Computed values

When Mo(CO)6 adsorbed on a full inhibitor layer of butylamine (bound by BuNH2 → C4H11N*; 1.7 per nm²) on amorphous Si3N4 with 4.3 NH2 and 4.3 NH per nm² (1.16 nm² cell, gas at 10 Pa) is calculated with transition-state theory on HSE06-D3(BJ)//r2SCAN+rVV10 (remark: not checked against measurements; one patch of a glass that a learned potential made; the slab has a lower form; with estimated vibrations), the log10 θ_eq of the intact molecule at 250 °C, neglecting reactions is -7.2. When SnCl4 adsorbed on a-SiO₂ slab with 4.1 surface OH per nm² (1.45 nm² supercell, gas pressure 10 Pa) is calculated with transition-state theory on HSE06-D3(BJ)//r2SCAN+rVV10 (remark: not checked against measurements; one patch of a glass that a learned potential made; the slab has a lower form), the log10 θ_eq of the intact molecule at 250 °C, neglecting reactions is -5.1. When H2 adsorbed on a full inhibitor layer of butylphosphonic acid (bound by BuPO3H2 → PC4H10O3* + ½ H2; 5.4 per nm²) on clean (110) surface of tungsten (1.48 nm² supercell, gas pressure 10 Pa) is calculated with transition-state theory on r2SCAN+rVV10 (remark: this method missed its lab check on layers' densities and losses), the log10 θ_eq of the intact molecule at 250 °C, neglecting reactions is -10.2. We ran transition-state theory on r2SCAN+rVV10 on bis(cyclopentadienyl)ruthenium adsorbed on a full inhibitor layer of pyridine (bound by pyridine → pyridine*; 2.5 per nm²) on clean (0001) surface of ruthenium (1.57 nm² supercell, gas pressure 10 Pa) (remark: not checked against measurements; with estimated vibrations) and found that its log10 θ_eq of the intact molecule at 250 °C, neglecting reactions is -5.4. When HfI4 adsorbed on a full inhibitor layer of butanethiol (bound by BuSH + OH* → C4H9S* + H2O; 3.3 per nm²) on amorphous HfO2 with 6.7 OH per nm² (1.19 nm² cell, gas at 10 Pa) is calculated with transition-state theory on optB88-vdW//r2SCAN+rVV10 (remark: not checked against measurements; one patch of a glass that a learned potential made; with estimated vibrations), the log10 θ_eq of the intact molecule at 250 °C, neglecting reactions is -2.8. When bis(ethylcyclopentadienyl)ruthenium adsorbed on a full inhibitor layer of aniline (bound by aniline + OH* → C6H6N* + H2O; 4.5 per nm²), less one molecule per cell, on a-Al₂O₃ slab with 7.2 surface OH per nm² (1.11 nm² supercell, gas pressure 10 Pa) is calculated with transition-state theory on ωB97M-V//r2SCAN+rVV10 (remark: not checked against measurements; crowded by its periodic images; one patch of a glass that a learned potential made; the slab has a lower form; with estimated vibrations), the log10 θ_eq of the intact molecule at 250 °C, neglecting reactions is -7.1.